r²SCAN+rVV10 gives a vertical heterostructure of one PtS2 monolayer on one polar α-In2Se3-type Al2Te3 monolayer (2×2/(√3×√3)R30°, strained polar layer, change when its dipole is switched from away from PtS2 to toward it) (remark: not checked against measurements; rough, as the gap is nearly or fully closed) a change in energy of 0.36 meV/Å², a change in the electrostatic potential step (vacuum above minus below) of 2.764 V, a change in the conduction band offset (PtS2's edge minus the polar layer's) of -1.415 eV and a change in the mean electrostatic potential at PtS2's atoms relative to the polar layer's of 1.338 V.

HSE06-D3(BJ) on r²SCAN+rVV10 geometries predicts that monolayer H-MoTe2 on a polar monolayer of α-In2Se3-type Ga2Te3 (2×2 on √3×√3 cells, rotated by 30°, the polar layer strained to fit, as the polar layer's dipole switches from away from H-MoTe2 to toward it) (remark: not checked against measurements) has a change in energy of 2.07 meV/Å² and a change in the electrostatic potential step (vacuum above minus below) of 1.717 V.